formula  symmetry  case  measured  functional  remark  result
SiO2  C2  neutral Si vacancy (site 1 of 2), 36-atom cell, O-rich  -  SevenNet-l3i5 (machine-learned potential)  -  formation energy 5.21 eV
HfPtSSe3  Pm  -  -  PBE+D3(BJ)  -  volume 21.4 Å³ per atom
Ni3In2Sb2  C2/m  (001) surface, 10.3 Å film  -  PBE  -  mean distance to the nearest neighbour 2.571 Å; distance between the film's outermost nuclei 8.520 Å; shortest distance between two atoms 2.504 Å
fluorite-type LuH2  Fm-3m  Y substituting for Lu, 1 in 8  -  LDA  doubtful: it includes the strain energy of another functional's geometry  substitution energy -0.07 eV
FePt₄Co₃  P4̄m2, no. 115  -  -  WC  -  net magnetic moment 1.16 μB per atom
Ga₂Te₅(100) slab  I4/m, no. 87  11.8 Å film  -  LDA  -  ionization potential 5.61 eV
Zn₃SeTe₂(112̄0) slab  P3m1, no. 156  4.2 Å film  -  RPBE  doubtful: it includes the strain energy of another functional's geometry  surface energy 0.13 J/m²
cubic Laves phase SrPt₂  -  -  -  PBEsol  -  formation energy -0.82 eV per atom
MgHgTe₂  R3m, no. 160  -  -  rVV10  doubtful: it includes the strain energy of another functional's geometry  formation energy -0.43 eV per atom
1T-TaS₂  -  -  -  LDA  -  density of states within about 0.2 eV of the Fermi level 0.471 states/eV per atom; mean Fermi velocity 5.550 10⁵ m/s
beta-GaS  -  nanosheet, 1 layer  -  LDA  -  electron affinity 3.81 eV
Ga₄Al₃Sb₇  Cm, no. 8  neutral vacancy on the aluminum sublattice (V_Al) (site 3 of 3), 42-atom cell  -  PBEsol  -  net spin moment of the cell 0.992 μB; largest spin moment on one atom 0.094 μB
V₃MoCo₄Si₄  P4̄3m, no. 215  -  -  PBE  -  volume 13.5 Å³ per atom
anti-NiAs-type NbN  -  -  NbN (δ, cubic, Fm-3m): band gap 0 eV (a metal, no gap)  optB86b-vdW  -  computed band gap 0.00 eV
NiAs-type TiAs(112̄0) slab  P6₃/mmc, no. 194  5.4 Å film  -  LDA  -  density of states within about 0.4 eV of the Fermi level 0.820 states/eV per atom
2H-SnS₂  P3̄m1, no. 164  nanosheet, 1 layer  -  PBEsol+D3(BJ)  -  hole mass (harmonic mean over directions) 0.463 m_e
FeNiF₄  Cmmm, no. 65  neutral hydrogen interstitial (Hᵢ), 24-atom cell, from the pure elements  -  PBE  -  formation energy 1.55 eV
In₂Ga₃AlN₆  P3m1, no. 156  -  -  LDA  doubtful: it includes the strain energy of another functional's geometry  formation energy -0.83 eV per atom
Si₂CN₄(100) slab  Aea2, no. 41  13.8 Å film  -  PBEsol  -  ionization potential 6.62 eV
rhombohedral BaTiO₃  R3m, no. 160  lanthanum-for-barium substitution (La_Ba), under -1.6% of biaxial strain in the (0001) plane, 1 in 7  -  PBE  doubtful  substitution energy -1.23 eV
Al₃As₂Sb  Imm2, no. 44  -  -  PBE0  -  computed band gap 2.44 eV
HfGeO4  Cmmm  (100) surface, 6.6 Å film  -  optB86b-vdW  -  ionization potential 8.24 eV
TiO2-II  Pbcn  (100) surface, 9.1 Å film  TiO2 (anatase, I41/amd): ionisation energy 7.3 eV (valence band maximum relative to vacuum)  PBE0  -  ionization potential 9.35 eV
nitratine (NaNO₃)  R3̄c, no. 167  neutral vacancy on the nitrogen sublattice (V_N), 40-atom cell  -  LDA  -  net spin moment of the cell 1 μB; largest spin moment on one atom 0.369 μB